{"compound": "tetragonal vanadium trialuminide", "space_group": "I4/mmm", "system": "Vac_Al defect, site of multiplicity 2 and symmetry 4/mmm, D022 structure", "method": "RPBE + dilute-defect thermodynamics with r2SCAN vibrations", "remark": "the same calculation in r2SCAN missed its lab check on diffusion in compounds", "log₁₀ of the thermal-equilibrium defect concentration per lattice site at 400 °C at exact stoichiometry": -11.8, "base-10 logarithm of the equilibrium number of defects per lattice site at 400 °C in off-stoichiometric material with 0.2 at.% excess aluminum": -13.7, "base-10 logarithm of the equilibrium number of defects per lattice site at 400 °C in off-stoichiometric material with 0.2 at.% excess vanadium": -10.4}